Calculated properties

Task: estimate the r²SCAN+rVV10 with HSE06 band edges result for sulfur-site bromine in stibnite diantimony trisulfide (on the 4c site with 3 Sb neighbours at a mean 2.75 Å) (remark: this method missed its lab check).
Answer: highest stable charge 1 e and lowest stable charge -1 e

Task: estimate the DD-RSH-CAM result for indium-site rhenium in In3AlAs4 [P-43m, no. 215] (an ordered alloy) (remark: a charge may not be stable).
Answer: highest stable charge 2 e

Q: What does r²SCAN+rVV10 with HSE06 band edges give for interstitial F in BiSbTe3 [P2/m] (an ordered alloy) (remark: a lower state may be missing; a charge may not be stable; a further charge may be stable; this method missed its lab check)?
A: The highest stable charge is 1 e and the lowest stable charge is -1 e.

Q: What does r²SCAN with HSE06 band edges give for hafnium-site gadolinium in hafnium(IV) oxide (HfO2) [P42/nmc, no. 137] (remark: this method missed its lab check)?
A: The highest stable charge is 1 e and the lowest stable charge is -1 e.

Task: estimate the r²SCAN+rVV10 with HSE06 band edges result for an interstitial iron atom in In4AsP3 [P-43m, no. 215] (an ordered alloy) (remark: a lower state may be missing; a further charge may be stable).
Answer: highest stable charge 2 e and lowest stable charge 0.00 e

Task: estimate the DD-RSH-CAM result for Cr on Ga's site in GaAlSb2 [P-4m2] (an ordered alloy) (remark: this method missed its lab check).
Answer: highest stable charge 0.00 e and lowest stable charge -1 e

Q: What does r²SCAN with HSE06 band edges give for Nb on Zn's site in MgZn7Se8 [F-43m] (an ordered alloy, on the 4b site with 4 Se neighbours at a mean 2.47 Å) (remark: a further charge may be stable; a charge may not be stable)?
A: The highest stable charge is 3 e.

Task: estimate the DD-RSH-CAM result for lanthanum-site gallium in A-lanthanum sesquioxide.
Answer: highest stable charge 3 e and lowest stable charge -2 e

Task: estimate the HSE06 hybrid DFT result for gallium-site iridium in Ga7AlAs8 [F-43m, no. 216] (an ordered alloy, on the 4a site with 4 As neighbours at a mean 2.46 Å) (remark: a charge may not be stable).
Answer: highest stable charge 2 e

Q: What does DD-RSH-CAM give for interstitial W in rhombohedral Sb2Te3 [R-3m] (remark: a lower state may be missing; a charge may not be stable; this method missed its lab check)?
A: The highest stable charge is 2 e and the lowest stable charge is 0.00 e.

Q: What does HSE06 hybrid DFT give for Au on Zn's site in zinc-blende ZnS [F-43m]?
A: The highest stable charge is 1 e and the lowest stable charge is -1 e.

Task: estimate the r²SCAN with HSE06 band edges result for zirconium-site strontium in hafnium zirconate (HfZrO4) [P-1, no. 2] (an ordered alloy) (remark: a further charge may be stable).
Answer: highest stable charge 0.00 e and lowest stable charge -2 e

Task: estimate the r²SCAN+rVV10 with HSE06 band edges result for an interstitial nitrogen atom in antimonselite (diantimony triselenide) (remark: a lower state may be missing; a further charge may be stable).
Answer: highest stable charge 3 e and lowest stable charge -3 e

Q: What does DD-RSH-CAM give for strontium-site niobium in cubic strontium titanium trioxide [Pm-3m, no. 221] (remark: a further charge may be stable)?
A: The highest stable charge is 3 e and the lowest stable charge is 0.00 e.

Task: estimate the DD-RSH-CAM result for selenium-site iodine in wurtzite cadmium(II) selenide [P63mc, no. 186] (remark: this method missed its lab check).
Answer: highest stable charge 1 e and lowest stable charge 0.00 e

Task: estimate the HSE06 hybrid DFT result for interstitial N in Zn4SeS3 [P-43m] (an ordered alloy) (remark: a lower state may be missing; this method missed its lab check).
Answer: highest stable charge 1 e and lowest stable charge -1 e